Simulation summary

DFT (r2SCAN) gives Y₆PdAu₅ (Cmmm, orthorhombic) a shortest Y–Au distance of 3.05 Å and a shortest Y–Pd distance of 3.07 Å. DFT (r2SCAN) gives La₂Ir₂In (C2/c, monoclinic) a smallest iridium–iridium separation d_min of 2.56 Å, a shortest Ir–In distance of 2.80 Å and a shortest La–Ir distance of 2.99 Å. DFT (r2SCAN) predicts that CuZn2 (Cmcm) has a shortest Cu–Zn distance of 2.56 Å. r²SCAN+rVV10 gives Nd₂HoIn₃Te₆ (C2/m, monoclinic) a shortest Ho–Te distance of 3.08 Å, a shortest Nd–Te distance of 3.16 Å and a shortest In–Te distance of 3.35 Å. r²SCAN+rVV10 gives RbBaCrS₄ (P2₁/m, monoclinic) a shortest Cr–S distance of 2.10 Å, a shortest Ba–S distance of 3.13 Å and a shortest Rb–S distance of 3.38 Å. r²SCAN+rVV10 gives CuP4Se4I (Cmce) a smallest phosphorus–phosphorus separation d_min of 2.21 Å, a shortest Cu–P distance of 2.23 Å, a shortest P–Se distance of 2.26 Å and a shortest Cu–I distance of 2.62 Å. r²SCAN+rVV10 gives Cs₂PoBr₄Cl₂ (I4/mmm, tetragonal) a shortest Po–Cl distance of 2.61 Å, a shortest Po–Br distance of 2.76 Å and a shortest Cs–Br distance of 3.82 Å. DFT (r2SCAN) predicts that FrF2 (I4/mmm) has a smallest fluorine–fluorine separation d_min of 1.97 Å and a shortest Fr–F distance of 3.01 Å. DFT (r2SCAN) predicts that Au₆SiBi₂ (Fm-3m, cubic) has a shortest Au–Si distance of 2.46 Å and a shortest Au–Bi distance of 3.20 Å. DFT (r2SCAN) gives Ag₂TaV₂S₆ (P-1, triclinic) a shortest V–S distance of 2.38 Å, a shortest Ag–S distance of 2.42 Å and a shortest Ta–S distance of 2.43 Å. DFT (r2SCAN) gives K₂CuPu₃O₁₂ (C2/m, monoclinic) a shortest Pu–O distance of 1.76 Å, a shortest Cu–O distance of 1.90 Å and a shortest K–O distance of 2.65 Å. DFT (r2SCAN) gives ScTi3Rh12 (P4/mmm) a shortest Ti–Rh distance of 2.67 Å, a smallest rhodium–rhodium separation d_min of 2.68 Å and a shortest Sc–Rh distance of 2.71 Å. r²SCAN+U predicts that TaV2MoO6 (R3) has a shortest Ta–O distance of 1.96 Å, a shortest V–O distance of 2.09 Å and a shortest Mo–O distance of 2.11 Å. DFT (r2SCAN) predicts that Zr₂Ir₃Al₉ (Cmcm, orthorhombic) has a shortest Ir–Al distance of 2.48 Å and a shortest Zr–Al distance of 2.97 Å. r²SCAN+U gives MgV(CO₃)₂ (R-3, rhombohedral) a shortest C–O distance of 1.28 Å, a shortest Mg–O distance of 2.09 Å and a shortest V–O distance of 2.16 Å. DFT (r2SCAN) gives La₃Mg₇Sn₄ (C2/m, monoclinic) a shortest Mg–Sn distance of 2.86 Å and a shortest La–Sn distance of 3.40 Å.